At the r²SCAN+rVV10 level, the band of the bend of OH bonded to Si and Zr (one mode per cell) at the reacting site after the step O-SiMe3* + ZrCl4 → O-ZrCl3* + SiMe3Cl (earlier: SiMe3(NMe2) binds at O-H and loses NMe2 as HNMe2) on α-cristobalite SiO2(101) with 4.9 single silanols per nm² (1.6 nm² cell) (remark: such values missed their lab check in r2SCAN+rVV10; the product may have lower forms) shows a harmonic wavenumber of 1117 cm-1.